Simulation summary

r2SCAN + transition-state theory predicts that interstitial H in non-crystalline In-Zn oxide of metal ratio In:Zn = 2:1 (168-atom sample no. 1) (remark: a learned potential made the glass; not checked against measurements) has a H/D diffusivity ratio, DH/DD, at 100 °C of 1.6, a H/D diffusivity ratio, DH/DD, at 200 °C of 1.5, a H/D diffusivity ratio, DH/DD, at 300 °C of 1.5 and a H/D diffusivity ratio, DH/DD, at 400 °C of 1.4.
r2SCAN + transition-state theory gives interstitial H in amorphous In-Ga oxide (In:Ga = 1:2) (180-atom sample no. 4) (remark: a learned potential made the glass; not checked against measurements) a H/D diffusivity ratio, DH/DD, at 100 °C of 2.6, a H/D diffusivity ratio, DH/DD, at 200 °C of 2.0, a H/D diffusivity ratio, DH/DD, at 300 °C of 1.8 and a H/D diffusivity ratio, DH/DD, at 400 °C of 1.6.